Q: What does transition-state theory on r2SCAN+rVV10 give for the reaction LaCp3 → La(C5H5)2* + C5H5* (LaCp3 = tris(cyclopentadienyl)lanthanum) at a full inhibitor layer of aniline (bound by aniline → C6H6N* + ½ H2; 4.5 per nm²), less one molecule per cell, on TiN(100) (clean surface) (supercell area 1.78 nm², p_gas = 10 Pa) (remark: not checked against measurements; from a constrained structure, not a true saddle; its electronic state is in doubt; the inhibitors move aside, over an unknown barrier; with estimated vibrations)?
A: The log10 of the pre-exponential factor for the reaction from the adsorbed state in s⁻¹ at 250 °C is 12.7 and the log10 of the surface reaction rate constant relative to the adsorbed state, k in s⁻¹, T = 250 °C is -36.1.